Calculated properties

r2SCAN predicts that an O atom (of a hydroxyl; neighbours Ga at 1.85 Å (which has 4 O), In at 2.11 Å (6 O); H at 1.003 Å; 1.0 Å from the defect) at interstitial H (charge +1; as a hydroxyl; nearest metals Ga at 2.5 Å, Ga at 2.5 Å, In at 2.6 Å, Ga at 2.9 Å and Ga at 3.3 Å) in amorphous 1:2:1 indium-gallium-zinc oxide (remark: such values missed their lab check; a learned potential made the glass) has an electric quadrupole coupling constant C_Q of the O-17 nucleus of 5.47 MHz and an asymmetry parameter η of the electric field gradient tensor of 0.70. transition-state theory on HSE06-D3(BJ)//r2SCAN+rVV10 gives the etch step (*Si)(*SiH)2Si(OH) + H2O(g) → (*Si)(*SiH)Si(OH)2 + *SiH2 (H2O breaking the Si-Si chain bond) on H-covered Si(110) with one adatom bound to each topmost Si (simulation box with 1.25 nm² in-plane area) (remark: r2SCAN+rVV10 missed its lab check on barriers) a log10 of the reaction rate per free site in s⁻¹ from the gas phase at 1 Torr and 25 °C of -30.3, a log10 of the reaction rate per free site in s⁻¹ from the gas phase at 1 Torr and 250 °C of -16.4, a log10 of the reaction rate per free site in s⁻¹ from the gas phase at 1 Torr and 600 °C of -8.9, a log10 k (k in s⁻¹, reaction from the adsorbed state, 25 °C) of -25.9, a log10 k (k in s⁻¹, reaction from the adsorbed state, 250 °C) of -10.1 and a log10 k (k in s⁻¹, reaction from the adsorbed state, 600 °C) of -1.6. r2SCAN predicts that a Ga atom (bonded to 4 O at 1.78 to 2.01 Å) in a-InGaZnO4 (cooling rate 270 K/ps) (defect-free quenched configuration #1) (remark: such values missed their lab check; a learned potential made the glass) has a ⁷¹Ga quadrupolar coupling constant C_Q of 35.7 MHz and an asymmetry parameter η of the electric field gradient tensor of 0.13. HSE06 ΔSCF on r2SCAN geometries gives O_i in baddeleyite (zirconia) (charge -2, atom: Zr with 8 O at 2.06 to 2.39 Å, 2.1 Å from the defect) (remark: such values missed their lab check, which had only other elements) a ΔE_B(Zr 3d) relative to the perfect crystal of -0.63 eV. rev-vdW-DF2 predicts that SiHI2 adspecies on the Si termination of C54 TiSi2(111) (remark: this method missed its lab check) has a reaction energy to form it from the gases HI, SiH4 and H2 of -2.48 eV. PBEsol gives hexagonal LiCaSn (P-6m2, #187) (r2SCAN lattice parameters and atomic positions) a ρ₀λ product along a (constant mean free path approximation) of 31.6 ×10⁻¹⁶ Ω m², a (ρ₀λ)_c, constant mean free path of 45.7 ×10⁻¹⁶ Ω m² and a resistivity × mean free path (constant MFP, based on direction-averaged conductivity) of 35.2 ×10⁻¹⁶ Ω m². PBEsol on r2SCAN geometries gives 1/2[1-11](110) slip in tetragonal WSi2 (tungsten disilicide) (I4/mmm, #139) (2.29 Å between the planes across the cut, both in-plane directions shortened by 2%) (remark: not checked against measurements) an unstable stacking fault energy γ_usf with relaxation only normal to the slip plane of 2509 mJ/m². PBEsol (partly with r2SCAN force constants) + T-matrix gives interstitial F in zinc-blende InAs (F-43m) (charge -1) (remark: not checked against measurements; the defect's scattering is probably a little low; a weak resonance can come from the cell's size; the host's gap nearly or wholly closes in this functional) a phonon-scattering resonance frequency f_res of 2.4 THz. transition-state theory on rev-vdW-DF2//r2SCAN+rVV10 predicts that the reaction PH2(tBu) → PH(tBu)* + H* (PH2(tBu) = (tert-butyl)phosphine) on p(2×2) asymmetric-dimer structure of clean Si0.5Ge0.5(100) (supercell area 1.22 nm², p_gas = 10 Pa) (remark: this method missed its lab check on sticking probabilities; a lower path may exist; one random arrangement of the alloy; the product can fall back, so it assumes a further step that takes 1 s) has a log10 of the net rate per site in s⁻¹ at 150 °C, ignoring competing reactions of 1.7, a log10 of the net rate per site in s⁻¹ at 250 °C, ignoring competing reactions of 1.2, a log10 of the net rate per site in s⁻¹ at 350 °C, ignoring competing reactions of -0.6 and a log10 of the net rate per site in s⁻¹ at 450 °C, ignoring competing reactions of -2.4. ωB97X-D3(BJ) predicts that gaseous Nb(NEt2)2⁻ (triplet, anion of: bis(diethylamido)niobium) has a stockholder (Hirshfeld) charge on Nb of -0.06 e, a Hirshfeld charge on each diethylamido ligand of -0.47 e, a net Hirshfeld spin population at the Nb site of 1.91 and a Hirshfeld spin population on each diethylamido ligand of 0.04. r2SCAN+rVV10 predicts that a vacuum-separated Hf0.5Zr0.5O2 (001) slab containing 2 cation planes and constructed from the tetragonal structure (space group P42/nmc) (indexed on a 3.6 × 3.6 × 5.2 Å cell, Hf and Zr in alternate planes, in-plane lattice relaxed, with areas as cut, bare, held to its symmetry) (remark: not checked against measurements; keeps its phase only while its symmetry is held) has a lower principal in-plane strain from the bulk's lattice (positive if tensile) of -8.70 %, a higher principal in-plane strain from the bulk's lattice (positive if tensile) of 9.66 % and an energy gained by relaxing the in-plane lattice of 459.1 meV per cation. transition-state theory on ωB97M-V//r2SCAN+rVV10 with a CCSD(T) cluster correction predicts that the ligand transfer F* + SiCl2(CH3)2 → Cl* + SiFCl(CH3)2, which hands Cl to a top Si atom (originally bonded to 3 O and 1 F) on low-cristobalite SiO2(101) with 4.9 F per nm² (periodic surface cell, 1.63 nm² in area) (remark: r2SCAN+rVV10 missed its lab check on barriers) has a log10 of the reaction rate per free site (s⁻¹) from the gas at 1 Torr and 150 °C of -20.2, a log10 of the reaction rate per free site (s⁻¹) from the gas at 1 Torr and 250 °C of -16.3, a log10 of the reaction rate per free site (s⁻¹) from the gas at 1 Torr and 350 °C of -13.5, a log10 of the surface reaction rate constant in s⁻¹ at 150 °C, from the adsorbed state of -13.1, a log10 of the surface reaction rate constant in s⁻¹ at 250 °C, from the adsorbed state of -8.4 and a log10 of the surface reaction rate constant in s⁻¹ at 350 °C, from the adsorbed state of -5.2. HSE06 predicts that an O vacancy near the interface of monoclinic HfO2(001) on amorphous SiO2 (2.6 Å into the monoclinic HfO2 layer from interface 2, 4-fold coordinated by Hf) (remark: one site in one model; this method missed its lab check) has an ε_opt(+1→0) above the m-HfO2 VBM of 5.14 eV, an E(q = 0, geometry of q = +1) − E(q = 0, relaxed geometry) of 1.11 eV, an ε_opt(0→+1) above the m-HfO2 VBM of 2.88 eV, an E(q = +1, geometry of q = 0) − E(q = +1, relaxed geometry) of 1.15 eV and a mass-weighted atomic displacement on charge capture or emission, ΔQ (+1/0) of 4.2 amu^½ Å. LC-ωPBE-D3(BJ)/SMD//B3LYP-D4 gives the Si-Si oxidation step for SiGe in aqueous H2O2 (cluster model: SiH2(OH)-Si(GeH3)3) (3 further explicit waters, etchant at 1 mol/L, a second alternative to the lowest path found, multistep oxidation) (remark: this method missed its lab check) a Δ‡G at 25 °C (greatest increase from the reactants or any preceding local minimum) of 119.1 kJ/mol. r2SCAN on HSE06 geometries predicts that a vacancy of O next to a vacancy of Sr in tetragonal SrTiO3 (I4/mcm) (charge +1, spin 1/2, on the O site with 4 Sr and 2 Ti at a mean 2.49 Å, about C1 symmetry, nucleus: O with 2 Ti at 1.95 to 1.98 Å and 2 Sr at 2.60 to 2.67 Å, 2.89 Å from the atom with the most spin, mean of 2 alike) (remark: this charge is never the stable one; some of the distortion may be the host's own) has a C_Q(¹⁷O) of -1.19 MHz and a spin density integrated over the atom's Voronoi cell of 0.033 electrons. scalar-relativistic r2SCAN predicts that a pair of neutral Sr and I atoms in vacuum (lowest state found, E(AB) − E(A) − E(B)) (remark: not checked against measurements) has an interatomic potential at 0.8 Å of 613.6 eV, an interatomic potential at 0.9 Å of 390.5 eV, an interatomic potential at 1 Å of 260.5 eV, an interatomic potential at 1.1 Å of 179.4 eV, an interatomic potential at 1.2 Å of 125.1 eV and an interatomic potential at 1.3 Å of 87.90 eV. optB88-vdW//r2SCAN+rVV10 predicts that the reaction H2 → H* + H* (with one H going to the surface's N) on clean TiN(100) surface (1.16 nm² of surface per supercell) (remark: r2SCAN+rVV10 missed its lab check on barriers) has an activation barrier relative to the adsorbed state of 0.95 eV and a transition-state energy relative to the separated reactants of 0.82 eV. r2SCAN+rVV10//rev-vdW-DF2 predicts that Al adatom layer on Al/Sc-terminated Al3Sc(111) (slab area 1.16 × 10⁻¹⁴ cm² per cell) (remark: not checked against measurements; at best metastable in rev-vdW-DF2; lies above a mixture of thinner and denser layers in rev-vdW-DF2) has an adsorbate formation energy averaged over the layer, 15.5 nm⁻², taking Al(s) as the zero of energy for Al of 0.02 eV. r2SCAN+rVV10 gives ZrO2:Ce (Pca2₁, Ce on 9.38% of cation sites) (cell and ions relaxed to zero stress, single Zr29Ce3O64 SQS cell) an effective coordination number around Ce of 6.8, a mean bond length of cerium atoms of 2.269 Å, an effective coordination number around Zr of 6.7, a mean bond length of zirconium atoms of 2.149 Å, an effective coordination number around O of 3.4 and a mean bond length of oxygen atoms of 2.156 Å. rev-vdW-DF2 predicts that an ordered monolayer of the phosphonic acid C12H27O3P (R-PO(OH)2 → RPO3* + H2, R = dodecyl) on bare Cu(111) (5.21 molecules per nm², 2 per cell) (remark: this kind of calculation missed its lab check; such changes were mostly too negative; includes a rearrangement of the surface; without spin, though the layer may be magnetic) has a coating-induced work function change of -0.61 eV. r2SCAN predicts that wurtzite ZnO co-doped with Na (8.33% of cation sites) and Ga (8.33% of cation sites) (cell and ions relaxed to zero stress, single Zn40Na4Ga4O48 SQS cell) (remark: not checked against measurements) has a static dielectric tensor component ε_11 = ε_22 at constant strain (3 ∥ c) of 8.87 and a static dielectric tensor component ε_33 at fixed strain of 9.76. r2SCAN + T-matrix and Boltzmann transport gives Mo_i in 4H-silicon carbide (4H stacking, 1 × 10²⁰ uncharged defects per cubic centimetre) (remark: this method missed its lab check) a lattice thermal conductivity perpendicular to the c axis at 300 K of 149 W m⁻¹ K⁻¹ and a lattice thermal conductivity along the c axis at 300 K of 136 W m⁻¹ K⁻¹. a mean-field microkinetic model on r2SCAN+rVV10//rev-vdW-DF2 (worse than guessing on published processes) predicts that a thermal ALD recipe for Rh on Rh(111) (pulse order: Rh(EtCp)(chd), O2, H2) (doses: 10 Pa for 2 s then 100 Pa for 10 s then 100 Pa for 10 s, with 5 s purges, chd: 1,3-cyclohexadiene) (remark: this model missed its lab check; the model has no sink for the precursor's carbon, so any that stays limits growth; the slab's lower magnetic state isn't used; no growth of Rh; that may be false, as this functional puts deposition too far uphill) has a net Rh loading per cycle at T = 100 °C of 0.00 atoms/nm². RPBE predicts that substitutional C on the Si site at the CoSi2(111)/3C-SiC(111) coincidence interface (both sides Si-terminated) (1 solute per 1.10 nm², 9:13 surface unit cell match, twist angle 13.9°, SiC strain 1.5% and 1.5%) (remark: the same calculation in r2SCAN missed its lab check; an idealized interface, with no sites tried inside the SiC) has a solute-induced change in the work of separation per solute atom in the Rice-Wang model, solute on the CoSi2 side after fracture (negative = embrittling) of 0.75 eV.